Simulation summary

## beta-SnS in Cmcm
r2SCAN+rVV10 results
hole eff. mass (c direction): 0.061 m_e
m$_h$* (∥ a): 0.17 m_e
effective hole mass parallel to b: 0.63 m_e
measured: SnS (orthorhombic, Pnma): hole mass 0.95 m_e (density-of-states), hole mass 0.2 m_e (single crystal, in the basal plane, infrared free-carrier reflection)

## AgAs$_2$O$_6$ in C2/c
r²SCAN results
m$_h$* (∥ a): 1.8 m_e
effective hole mass parallel to b: 3.1 m_e
hole effective mass perpendicular to the ab plane: 9.9 m_e

## C$_8$H$_8$Cl$_2$CuNO$_2$ in P$\bar{1}$
r2SCAN+rVV10 results
effective mass of holes at an angle of 12° to [10$\bar{1}$]: 42 m_e

## C$_{13}$H$_{14}$BrNO$_3$S in P$\bar{1}$
r2SCAN+rVV10 results
hole effective mass m$_h$* at 29° from the b* axis: 3.1 m_e
effective mass of holes at an angle of 6° to [11$\bar{1}$]: 6.6 m_e
hole effective mass m$_h$* at 17° from the (100) normal: 49 m_e

## CdSiN$_2$ in Pna2$_1$
r²SCAN results
hole eff. mass (c direction): 0.55 m_e
effective hole mass parallel to b: 1.8 m_e
m$_h$* (∥ a): 2.5 m_e

## Fe$_2$Mo$_3$O$_{12}$ in P$\bar{1}$
r2SCAN+U results
hole effective mass m$_h$* at 11° from the b* axis: 20 m_e
effective mass of holes at an angle of 11° to [101]: 29 m_e

## RhNbO$_4$ in C2/m
r²SCAN results
effective hole mass parallel to b: 0.26 m_e
hole effective mass m$_h$* at 7° from the (100) normal: 1.8 m_e
m* of holes at 7° from the c-axis: 7.6 m_e

## Hf$_2$ZrGeO$_8$ in I$\bar{4}$2m
r²SCAN results
hole eff. mass (ab plane): 2.7 m_e
hole eff. mass (c direction): 2.7 m_e

## SrAg$_2$MnV$_2$O$_8$ in C2/c
r2SCAN+U results
hole effective mass m$_h$* at 5° from the (100) normal: 2.5 m_e
effective hole mass parallel to b: 5.9 m_e
m* of holes at 5° from the c-axis: 7.5 m_e

## CsMg$_4$SbAs$_2$ in P4/mmm
r2SCAN+rVV10 results
hole eff. mass (ab plane): 1.8 m_e
hole eff. mass (c direction): 0.91 m_e

## K2HgMnCl6 in P-1
r2SCAN+U+rVV10 results
hole effective mass m$_h$* at 20° from the b* axis: 0.42 m_e
effective mass of holes at an angle of 20° to [10$\bar{1}$]: 0.53 m_e

## Rb3In3RuO8 in R-3m
r²SCAN results
hole eff. mass (ab plane): 10 m_e

## C$_4$H$_{12}$AgNS$_5$ in Cc
r2SCAN+rVV10 results
hole eff. mass (c direction): 0.79 m_e

## TbHoSi$_2$O$_7$ in C2
r²SCAN results
effective mass of holes at an angle of 3° to [10$\bar{1}$]: 1.8 m_e
effective hole mass parallel to b: 4.9 m_e
effective mass of holes at an angle of 19° to [101]: 4.9 m_e

## C$_5$H$_{12}$N$_2$O in C2/c
r2SCAN+rVV10 results
effective mass of holes at an angle of 15° to [10$\bar{1}$]: 1.7 m_e
effective hole mass parallel to b: 7.5 m_e
effective mass of holes at an angle of 12° to [101]: 10 m_e

## K$_2$NaV$_5$O$_{14}$·5H$_2$O in P$\bar{1}$
r²SCAN results
effective mass of holes at an angle of 8° to [1$\bar{1}$0]: 29 m_e